## C10H12FNO3 (space group P21)
DFT-HSE06 results
computed least direct gap: 5.17 eV
computed band gap with spin-orbit coupling: 5.01 eV

## Zr3Ni4Bi2Sb2 (space group I-42m)
DFT-r2SCAN results
computed least direct gap: 1.16 eV
computed band gap with spin-orbit coupling: 0.57 eV